Computed values

When NaTlBeCl<sub>4</sub> in P2<sub>1</sub>/m is calculated with HSE06, the computed minimum direct band gap is 5.82 eV, the bandgap calculated with spin–orbit coupling (SOC) is 5.09 eV and the computed direct gap E<sub>g</sub>,dir with spin-orbit coupling included is 5.27 eV. When La<sub>6</sub>C<sub>2</sub>NCl<sub>3</sub> in C2/m is calculated with r2SCAN, the imaginary dielectric function ε<sub>2</sub> (interband only) at 0.5 eV is 17, the imaginary dielectric function ε<sub>2</sub> (interband only) at 0.75 eV is 19, the imaginary dielectric function ε<sub>2</sub> (interband only) at 1 eV is 8.7, the imaginary dielectric function ε<sub>2</sub> (interband only) at 1.25 eV is 8.7, the imaginary dielectric function ε<sub>2</sub> (interband only) at 1.5 eV is 11 and the imaginary dielectric function ε<sub>2</sub> (interband only) at 2 eV is 3.9. We ran r2SCAN on La2PdGa10 in I4/mmm and found that its density of states at the Fermi energy is 0.24 per eV per atom. We ran r2SCAN on Sc<sub>8</sub>CS<sub>4</sub> in R-3m and found that its PDOS(E<sub>F</sub>) of scandium 3d orbitals per eV per atom of Sc is 0.61, its PDOS(E<sub>F</sub>) of carbon 2p orbitals per eV per atom of C is 0.065 and its PDOS(E<sub>F</sub>) of sulfur 3p orbitals per eV per atom of S is 0.026. When MgAm<sub>2</sub>(BO<sub>3</sub>)<sub>2</sub> in C2/m is calculated with r2SCAN, the O 2p orbital occupancy per atom is 4.9 and the VBM-referenced center of mass of the occupied O 2p partial DOS is -6.94 eV. When Sc<sub>2</sub>Pd<sub>2</sub>In in Immm is calculated with r2SCAN, the mean atoms-in-molecules (AIM) basin volume for Sc is 11.9 Å3, the mean atoms-in-molecules (AIM) basin volume for Pd is 24.5 Å3 and the mean atoms-in-molecules (AIM) basin volume for In is 23.8 Å3. When Pb<sub>2</sub>P<sub>2</sub>S<sub>6</sub> (lead hexathiohypodiphosphate) in P2<sub>1</sub>/c is calculated with r2SCAN, the cell volume per atom is 24 Å³/atom. We ran r²SCAN+rVV10 on C<sub>9</sub>H<sub>11</sub>NO<sub>3</sub>S in P2<sub>1</sub>/m and found that its ΔE<sub>f</sub> is -0.3 eV/atom. We ran r2SCAN on CoNi<sub>2</sub> in I4<sub>1</sub>/amd and found that its μ_0M_s is 1.24 T and its spin polarisation P(E<sub>F</sub>) is -66 %. When Ni5Rh2Pt5 in C2/m is calculated with r2SCAN (remark: metallic, and in good metals electrons carry most of the heat), the bulk/shear modulus ratio is 2.42, the compressional wave velocity is 4.88 km/s, the transverse speed of sound is 2.52 km/s, the average speed of sound is 2.82 km/s, the Debye temperature θ<sub>D</sub> is 354 K and the κ<sub>ph</sub>,min is 0.98 W/(m K). When InCrSnCl<sub>6</sub> in P312 is calculated with r²SCAN+U+rVV10, the computed energy band gap is 1.3 eV. We ran r2SCAN on Hf<sub>4</sub>RhZn in P4/mmm and found that its avg. Im ε<sub>inter</sub> for λ from 800 to 2500 nm is 32. When EuInBr<sub>3</sub> in Cmcm is calculated with r²SCAN+rVV10, the cell volume per atom is 34 Å³/atom. When Y<sub>2</sub>PtAl<sub>8</sub> in P4/mmm is calculated with r2SCAN, the principal component of the electric field gradient at the yttrium site is 0.68 ×10²¹ V/m² and the EFG asymmetry parameter η at the Y site is 0.00. We ran r2SCAN on Nb<sub>2</sub>Ge in I4/mmm and found that its ω<sub>p</sub> is 4.31 eV, its root-mean-square Fermi velocity is 5.00 ×10⁵ m/s, its ρλ is 14.3 ×10⁻¹⁶ Ω m², its lowest plasma frequency ω<sub>p</sub> is 3.42 eV, its ω<sub>p</sub>,max is 4.68 eV and its product of resistivity and electron mean free path along the most favourable axis is 12.7 ×10⁻¹⁶ Ω m². We ran r²SCAN+U on MgVO<sub>2</sub> in R-3m and found that its E above hull is 0.0 meV atom⁻¹ and its volumetric mass density is 4.61 g/cm^3. We ran r²SCAN+rVV10 on C12H14Br2CdN2 in P21/c and found that its C 2p orbital occupancy per atom is 2.9, its VBM-referenced center of mass of the occupied C 2p partial DOS is -4.85 eV, its Br 4p orbital occupancy per atom is 5.7 and its VBM-referenced center of mass of the occupied Br 4p partial DOS is -1.11 eV. We ran r2SCAN on Y3Mg2C in Cmmm and found that its density of states at the Fermi energy is 0.63 per eV per atom. When Ca6PdAg5 in Cmmm is calculated with r2SCAN, the density of states at the Fermi energy is 0.72 per eV per atom. When VWMo2 in Fm-3m is calculated with r2SCAN, the absorption cross section per unit volume of a small sphere in water from 400 to 700 nm is 11 μm²/μm³ and the absorption cross section per unit volume of a small sphere in water from 700 to 1350 nm is 3.9 μm²/μm³. We ran r2SCAN on BaGa<sub>2</sub>Sn in Pnma and found that its hyperbolic bandwidth is 0.00 eV and its avg. Im ε<sub>inter</sub> for λ from 800 to 2500 nm is 36. When Ca2PdAl6 in P-3m1 is calculated with r2SCAN, the PDOS(E<sub>F</sub>) of calcium 3d orbitals per eV per atom of Ca is 0.41, the PDOS(E<sub>F</sub>) of palladium 4d orbitals per eV per atom of Pd is 0.24 and the PDOS(E<sub>F</sub>) of aluminum 3p orbitals per eV per atom of Al is 0.30. When MgTi<sub>5</sub>Co<sub>6</sub> in Immm is calculated with r2SCAN, the average net Bader charge per Mg atom is 1.56 e, the average net Bader charge per Ti atom is 1.32 e and the average net Bader charge per Co atom is -1.36 e. We ran r2SCAN on Y5Zr in Cm and found that its net magnetization is 0.0 μ_B/atom. When A15 Ti3Ir in Pm-3n is calculated with r2SCAN, the average net Bader charge per Ti atom is 0.98 e and the average net Bader charge per Ir atom is -2.94 e. We ran r2SCAN on Ti<sub>2</sub>Ru<sub>3</sub>Al in P4/mmm and found that its ω<sub>p</sub> is 4.90 eV, its root-mean-square Fermi velocity is 5.42 ×10⁵ m/s, its ρλ is 12.6 ×10⁻¹⁶ Ω m², its lowest plasma frequency ω<sub>p</sub> is 4.82 eV, its ω<sub>p</sub>,max is 4.94 eV and its product of resistivity and electron mean free path along the most favourable axis is 11.0 ×10⁻¹⁶ Ω m². When PtAgZn<sub>2</sub> in Fm-3m is calculated with r2SCAN, the Pt 5d orbital occupancy per atom is 9.4, the Pt 5d-band center vs. E<sub>F</sub> (occupied states) is -3.35 eV, the Ag 4d orbital occupancy per atom is 9.9, the Ag 4d-band center vs. E<sub>F</sub> (occupied states) is -5.45 eV, the Zn 3d orbital occupancy per atom is 10 and the Zn 3d-band center vs. E<sub>F</sub> (occupied states) is -7.67 eV. When Ba<sub>2</sub>HI<sub>2</sub>Cl in P-4m2 is calculated with r²SCAN+rVV10, the energy separation ΔE to the next valence band is 0.81 eV. We ran r²SCAN shifted to the HSE06 gap on SrAl<sub>2</sub>O(BO<sub>3</sub>)<sub>2</sub> in R-3c and found that its real part of the refractive index at 589 nm with the electric field perpendicular to c is 1.55 and its refractive index at 589 nm for light polarized along c is 1.51. We ran r2SCAN on NaMnAs in P4/nmm and found that its bulk/shear modulus ratio is 1.43, its compressional wave velocity is 4.35 km/s, its transverse speed of sound is 2.62 km/s, its average speed of sound is 2.90 km/s, its Debye temperature θ<sub>D</sub> is 315 K and its κ<sub>ph</sub>,min is 0.71 W/(m K). When C<sub>2</sub>H<sub>6</sub>MnO<sub>6</sub> in P2<sub>1</sub>/c is calculated with r²SCAN+U+rVV10, the mean atoms-in-molecules (AIM) basin volume for Mn is 10.2 Å3, the mean atoms-in-molecules (AIM) basin volume for H is 3.2 Å3, the mean atoms-in-molecules (AIM) basin volume for C is 6.2 Å3 and the mean atoms-in-molecules (AIM) basin volume for O is 17.1 Å3. We ran r²SCAN+rVV10 on Tl<sub>3</sub>PaU<sub>2</sub>Se<sub>6</sub> in C2/m and found that its cell volume per atom is 29 Å³/atom.